Simulation summary

Formula, Space group, System, Functional, Remark, Result
BN, P-6m2, +1% biaxial strain in the (0001) plane, rev-vdW-DF2, -, "energy relative to the unstrained cell 5.696 meV/atom; mean in-plane stress, positive in tension 10.38 GPa"
Cu2Ni3Co3, "Pmm2, No. 25", biaxially strained by -1% in the (100) plane, EAM (force field), -, "energy relative to the unstrained cell 2.260 meV/atom; mean in-plane stress, positive in tension -3.271 GPa"
BST50 (BaSrTi2O6), "I4mm, No. 107", uniaxially strained by -2% along [100], PBEsol, -, "energy relative to the unstrained cell 4.501 meV/atom; uniaxial stress, positive in tension -5.700 GPa"
Sn2CuAg5, "Pmm2, No. 25", biaxially strained by -3% in the (010) plane, PET-OMat-S (machine-learned potential), -, "energy relative to the unstrained cell 7.226 meV/atom; mean in-plane stress, positive in tension -2.054 GPa"
Ti2N2O, Cmc21, "-4.5% uniaxial strain along [100], other dimensions held", PBE, -, "energy relative to the unstrained cell 17.41 meV/atom; uniaxial stress, positive in tension -6.528 GPa"
ZrW2Mo, P2/m, +4.5% shear strain between [001] and [010], EAM (force field), -, energy relative to the unstrained cell 11.87 meV/atom; shear stress 4.983 GPa
Ti2WAl5, Pmm2, +1% biaxial strain in the (001) plane, PET-OMat-S (machine-learned potential), -, "energy relative to the unstrained cell 1.625 meV/atom; mean in-plane stress, positive in tension 1.642 GPa"
Zn5MgO6, "P3m1, No. 156", biaxially strained by +1% in the (0001) plane, PET-OMAD-S (machine-learned potential), -, "energy relative to the unstrained cell 1.572 meV/atom; mean in-plane stress, positive in tension 2.096 GPa"
GeSi2, "I-4m2, No. 119", "under biaxial strain of +1% in the (001) plane, other dimensions fixed", LDA, -, "energy relative to the unstrained cell 2.521 meV/atom; mean in-plane stress, positive in tension 1.979 GPa"
indium nitride (InN), -, biaxially strained by +2% in the (0001) plane, PBE, -, "energy relative to the unstrained cell 8.653 meV/atom; mean in-plane stress, positive in tension 4.441 GPa"
In2PAs, "P-4m2, No. 115", biaxially strained by +0.75% in the (001) plane, PET-OMat-S (machine-learned potential), -, "energy relative to the unstrained cell 0.738 meV/atom; mean in-plane stress, positive in tension 0.557 GPa"
Sn2GeSe6, "P-31m, No. 162", biaxially strained by -1.2% in the (0001) plane, LDA, -, "energy relative to the unstrained cell 2.969 meV/atom; mean in-plane stress, positive in tension -1.699 GPa"
ZrCo2Si2, "I4/mmm, No. 139", biaxially strained by +3% in the (001) plane, PET-OMAD-S (machine-learned potential), -, "energy relative to the unstrained cell 22.98 meV/atom; mean in-plane stress, positive in tension 8.910 GPa"
CSi3, P3m1, +2.4% biaxial strain in the (0001) plane, GFN1-xTB (tight binding), -, "energy relative to the unstrained cell 11.62 meV/atom; mean in-plane stress, positive in tension 4.836 GPa"
Cd2SeTe, "R-3m, No. 166", under +3% shear between [1-100] and [0001], PET-MAD-S 1.6 (machine-learned potential), -, energy relative to the unstrained cell 2.175 meV/atom; shear stress 0.910 GPa
silicon carbide (SiC), "P3m1, No. 156", under +2.25% shear between [0001] and [1-100], PBEsol, -, energy relative to the unstrained cell 2.613 meV/atom; shear stress 3.605 GPa
alpha-germanium telluride, "R3m, No. 160", biaxially strained by +1.5% in the (0001) plane, PET-OMat-S (machine-learned potential), -, "energy relative to the unstrained cell 2.572 meV/atom; mean in-plane stress, positive in tension 1.002 GPa"
MoWTaN3, "P3m1, No. 156", biaxially strained by +1% in the (0001) plane, PET-MAD-S 1.6 (machine-learned potential), -, "energy relative to the unstrained cell 3.614 meV/atom; mean in-plane stress, positive in tension 5.526 GPa"
In2Na2GeS6, "Cc, No. 9", uniaxially strained by +0.75% along [100], PBE, -, "energy relative to the unstrained cell 0.069 meV/atom; uniaxial stress, positive in tension 0.151 GPa"
Nb2SrBaO6, "P4/mmm, No. 123", biaxially strained by -0.75% in the (001) plane, PBE, doubtful: it includes the strain energy of another functional's geometry, energy relative to the unstrained cell 8.914 meV/atom
TiZr2HfO8, "C222, No. 21", uniaxially strained by +0.8% along [001], r²SCAN, -, "energy relative to the unstrained cell 0.358 meV/atom; uniaxial stress, positive in tension 1.069 GPa"
pyrochlore La2Ti2O7, Fd-3m, "+3% biaxial strain in the (110) plane, other dimensions held", PET-MAD-S 1.6+D3(BJ) (machine-learned potential), -, "energy relative to the unstrained cell 29.63 meV/atom; mean in-plane stress, positive in tension 11.45 GPa"
VTiZrN3, "P3m1, No. 156", uniaxially strained by -1.6% along [1-100], PET-OMAD-S (machine-learned potential), -, "energy relative to the unstrained cell 2.185 meV/atom; uniaxial stress, positive in tension -4.491 GPa"
WTiO5, "Pm, No. 6", uniaxially strained by -3.6% along [001], PET-MAD-S 1.6 (machine-learned potential), -, "energy relative to the unstrained cell 6.283 meV/atom; uniaxial stress, positive in tension -5.146 GPa"